Computed values

Crystal; Symmetry; System; Method; Remark; Result
Ni3Si; Pm-3m; Hf on Ni's site, rich limits set by the pure elements or spontaneous vacancies, ignoring other compounds; optB86b-vdW on r²SCAN geometries; not checked against measurements; "solution energy of Hf under Ni-rich conditions, relative to bulk Hf 0.59 eV; solution energy of Hf under Si-rich conditions, relative to bulk Hf -0.01 eV"
IrO2; P4_2/mnm; Mg_Ir; PBEsol on r²SCAN geometries; not checked against measurements; dissolution energy of Mg with elemental bulk Mg and Ir as reference states -3.93 eV
VN; P-6m2; Au_V; PBEsol on r²SCAN geometries; not checked against measurements; dissolution energy of Au with elemental bulk Au and V as reference states 7.47 eV
TaB2; P6/mmm; Bi_B; r²SCAN; "not checked against measurements; the ideal crystal is unstable in this method"; dissolution energy of Bi with elemental bulk Bi and B as reference states 13.26 eV
HfB2; P6/mmm; Cl trapped at a vacancy of Hf, Cl next to 4 B and 2 Hf, including the vacancy's formation, Cl taken from Cl2 gas, removed Hf referred to the pure element; r²SCAN+rVV10 on rescaled r²SCAN geometries; not checked against measurements; "energy of solution ΔE_sol (ZPE not included) 9.34 eV; solution energy including r2SCAN zero-point energy 9.38 eV"
amorphous Hf2Si2O5N2; -; one N2 molecule, at one cell's lowest site, centred 2.39 Å from the nearest atom of the undisturbed glass, closest contact N to Hf 2.45 Å; r²SCAN+rVV10; "not checked against measurements; a learned potential made the glass"; "solution energy (relative to the free gas, negative if bound) 0.02 eV; solution-energy zero-point correction ΔE_ZPE 0.07 eV"
an extra Zr atom in hydrogenated amorphous silicon carbonitride (SiCN:H) with 39% H; -; charge +2, Fermi level at mid-gap, mean over cells' lowest sites; PBEsol on r²SCAN geometries; "not checked against measurements; the glass is a bond-switching model"; "incorporation energy with respect to bulk Zr 2.03 eV; solution energy referenced to the isolated Zr atom -4.76 eV"
La2Hf2O7 in the amorphous state; -; one H2O molecule, at one cell's lowest site, centred 2.28 Å from the nearest atom of the undisturbed glass, closest contact H to O 1.76 Å; r²SCAN on r²SCAN+rVV10 geometries; "not checked against measurements; a learned potential made the glass; bonds of the glass change; for the intact gas, which may also react with the glass; the energy may include a settling of the glass; a lower site may be missing"; solution energy (relative to the free gas, negative if bound) -0.73 eV
W; Pm-3n; Rh_i; PBEsol on r²SCAN geometries; not checked against measurements; heat of solution of Rh from bulk rhodium 6.60 eV
IrSi; Pnma; Cu_Ir, rich limits set by the pure elements or spontaneous vacancies, ignoring other compounds; PBEsol on r²SCAN geometries; not checked against measurements; "solution energy of Cu under Ir-rich conditions, relative to bulk Cu 0.76 eV; solution energy of Cu under Si-rich conditions, relative to bulk Cu -0.70 eV"
Pd2Si; P-62m; Y on Si's site, the lowest of the inequivalent sites; PBEsol on r²SCAN geometries; not checked against measurements; dissolution energy of Y with elemental bulk Y and Si as reference states 0.61 eV
Ni2Si; Pnma; Mo_Ni, the lowest of the inequivalent sites, rich limits set by the pure elements or spontaneous vacancies, ignoring other compounds; RPBE on r²SCAN geometries; not checked against measurements; "solution energy of Mo under Ni-rich conditions, relative to bulk Mo 0.83 eV; solution energy of Mo under Si-rich conditions, relative to bulk Mo 0.06 eV"
Ta; P4_2/mnm; Ni_i; r²SCAN; not checked against measurements; heat of solution of Ni from bulk nickel 1.42 eV
interstitial W atom in amorphous hydrogenated silicon carbonitride, a-SiCN:H, containing 21 at.% H; -; charge +4, Fermi level at mid-gap, mean over cells' lowest sites; r²SCAN; "not checked against measurements; the glass is a bond-switching model; the guest binds to a flaw of the glass in some cells; the glass settled further in some cells"; "incorporation energy with respect to bulk W 7.04 eV; solution energy referenced to the isolated W atom -0.89 eV"
Ti2AlC; P63/mmc; interstitial Ir; r²SCAN; not checked against measurements; heat of solution of Ir from bulk iridium -0.44 eV
an extra Ti atom in silicon-rich hydrogenated amorphous silicon nitride (SiN:H) with 13% H; -; charge 0, mean over cells' lowest sites; HSE06 on r²SCAN geometries; "not checked against measurements; the glass is a bond-switching model"; solution energy referenced to the isolated Ti atom -4.01 eV
MoP; P-6m2; Ta_Mo, rich limits set by the pure elements or spontaneous vacancies, ignoring other compounds; r²SCAN; not checked against measurements; "solution energy of Ta under Mo-rich conditions, relative to bulk Ta -0.36 eV; solution energy of Ta under P-rich conditions, relative to bulk Ta -1.77 eV"
an extra Mo atom in amorphous Y2O3; -; charge +3, Fermi level at mid-gap, mean over cells' lowest sites; DD-PBE0 on r²SCAN geometries; "not checked against measurements; a learned potential made the glass; the glass settled further in some cells"; solution energy referenced to the isolated Mo atom -5.38 eV
AuAl2; Fm-3m; Mo on Al's site; optB86b-vdW on r²SCAN geometries; "not checked against measurements; a moment differs between the k-meshes; may not be converged with the cell's size"; dissolution energy of Mo with elemental bulk Mo and Al as reference states 2.75 eV
Mo3Si; Pm-3n; Ni_Mo; r²SCAN; not checked against measurements; dissolution energy of Ni with elemental bulk Ni and Mo as reference states 1.34 eV
interstitially incorporated Rh in amorphous CaMgSi2O6; -; charge +1, Fermi level at mid-gap, mean over cells' lowest sites; r²SCAN+rVV10 on r²SCAN geometries; "not checked against measurements; a learned potential made the glass"; "incorporation energy with respect to bulk Rh 2.58 eV; solution energy referenced to the isolated Rh atom -3.21 eV"
ZrSi2; Cmcm; Nb_i; optB86b-vdW on r²SCAN geometries; not checked against measurements; heat of solution of Nb from bulk niobium 2.59 eV
interstitially incorporated Ni in amorphous AlN; -; charge -1, Fermi level at mid-gap, mean over cells' lowest sites; DD-PBE0 on r²SCAN geometries; "not checked against measurements; a learned potential made the glass; charge or spin leaves the guest in some cells"; solution energy referenced to the isolated Ni atom -1.53 eV
Nb2N; P-31m; Bi_Nb, rich limits set by the pure elements or spontaneous vacancies, ignoring other compounds; r²SCAN; not checked against measurements; "solution energy of Bi under Nb-rich conditions, relative to bulk Bi 4.90 eV; solution energy of Bi under N-rich conditions, relative to bulk Bi 3.32 eV"